DFT results

crystal & space group & case & method & vacuum work function [eV] & measured \\
\hline
Cr$_{2}$CeSi$_{2}$C(001) surface & #123 & - & r²SCAN & 2.41 & - \\
Co$_{2}$Zr$_{6}$N(10$\bar{1}$) surface & #12 & - & r²SCAN & 3.69 & - \\
Ti$_{5}$Zn$_{2}$N$_{3}$(01$\bar{1}$2) surface & #166 & - & r²SCAN & 3.41 & - \\
ScTi2N3 & P-3m1 & (01-12) surface & r²SCAN & 2.48 & - \\
PdRhNb$_{6}$(210) surface & #200 & - & r²SCAN & 4.07 & - \\
TiCrAs2 & P-3m1 & (01-11) surface & r²SCAN & 4.11 & - \\
ZnLa$_{6}$Si$_{2}$(010) surface & #40 & - & r²SCAN & 2.41 & - \\
RhHf$_{3}$O(130) surface & #63 & - & r²SCAN & 3.94 & - \\
IrRuSc$_{2}$(331) surface & #225 & - & r²SCAN & 3.78 & - \\
IrNi$_{3}$Y$_{2}$(20$\bar{2}$5) surface & #166 & treated as non-magnetic & GGA-PBEsol & 3.52 & - \\
Nb$_{2}$LaLi$_{2}$O$_{7}$(001) surface & #139 & - & r²SCAN & 1.81 & - \\
WSi(103) surface & #129 & - & r²SCAN & 4.50 & - \\
PdCoSb$_{2}$(02$\bar{2}$1) surface & #164 & - & r²SCAN+rVV10 & 4.73 & - \\
Sn6Te5 & C2/m & (131) surface & r²SCAN+rVV10 & 4.18 & - \\
AlNi$_{4}$Zr$_{5}$(111) surface & #83 & treated as non-magnetic & r²SCAN & 3.84 & - \\
Ga$_{5}$Cu$_{2}$La(103) surface & #71 & - & r²SCAN & 4.01 & - \\
Ca4In3Ge4 & C2/m & (20-1) surface & r²SCAN+rVV10 & 4.05 & - \\
ordered LiMg$_{0.25}$Hg$_{0.75}$(013) surface & #71 & - & r²SCAN & 3.08 & - \\
MoZr$_{2}$Si$_{2}$(111) surface & #127 & - & r²SCAN & 4.16 & - \\
ScTaGe & P4/nmm & (001) surface & r²SCAN+rVV10 & 2.68 & - \\
Pd$_{2}$Mo$_{3}$N(210) surface & #213 & - & r²SCAN & 4.15 & - \\
hexagonal InNi$_{3}$(10$\bar{1}$0) surface & - & - & r²SCAN & 4.38 & - \\
CoBe2 & Fd-3m & (210) surface & r²SCAN & 4.43 & - \\
Ti3SiC2 & P63/mmc & (10-12) surface & r²SCAN+rVV10 & 3.59 & Ti3SiC2 (P63/mmc): work function = 5.07 eV \\
IrMgBr$_{6}$(101) surface & #5 & - & r²SCAN & 6.66 & - \\
AlFeNb$_{6}$(221) surface & #200 & - & r²SCAN & 3.73 & - \\
Cr$_{2}$Mo(311) surface & #227 & treated as non-magnetic & r²SCAN+rVV10 & 4.65 & - \\
tetragonal As2 Lu1 Ni4 & P4_2/mnm & (201)-oriented surface, spin polarisation off & r²SCAN & 4.32 & - \\
AuCa(111) surface & #63 & - & r²SCAN+rVV10 & 3.14 & - \\
La$_{5}$Sb$_{4}$Te(001) surface & #71 & - & r²SCAN+rVV10 & 2.87 & - \\
Hf2Ni2P3 & C2/m & (10-1) surface, no spin & r²SCAN & 4.40 & - \\
PtNi$_{4}$La(201) surface & #65 & - & r²SCAN & 3.90 & - \\